| Compound | Space group | System | Theory | Remark | Minimum first-shell distance around Au [Å] | Longest center-to-vertex distance in the Au coordination polyhedron [Å] |
|---|---|---|---|---|---|---|
| AuCoO2 | P63/mmc | -2.25% uniaxial strain along [0001], other dimensions held | HSE06 | doubtful: two programs disagree under PBEsol | 2.036 | 2.036 |
| Mg2Pd5Ag3Au2 | Cm, no. 8 | - | r2SCAN | - | 2.781 | 2.864 |